formula & symmetry & theory & density of states within about 0.4 eV of the Fermi level [states/eV per atom] \\
\hline
Pd3As & P1, No. 1 & HSE12 & 0.289 \\